With LDA, we obtain for tetragonal YHfRuIr [No. 139] (remark: doubtful: it includes the strain energy of another functional's geometry) an alloy formation enthalpy from the P4/mmm parent compounds YHfIr2 and YHfRu2 of -32.72 meV per atom.